| compound | system | theory | Ti-O distance at the transition state (a bond that the reaction forms) [Å] | O-H distance at the transition state (a bond that the reaction forms) [Å] | oxygen–hydrogen separation in the transition state for the bond that breaks [Å] | lower limit of the transition-state imaginary vibrational frequency [cm-1] |
|---|---|---|---|---|---|---|
| single-silanol-terminated (101) surface of α-cristobalite SiO2 with a hydroxyl density of 4.9 nm⁻² | etch step (*O)3TiF + H2O(g) → (*O)2TiF(OH)···*OH (H2O adding across the Ti-O back bond; Ti in place of the reacting Si atom), 1.63 nm² cell | r²SCAN+rVV10 | 1.99 | 1.15 | 1.27 | 818 |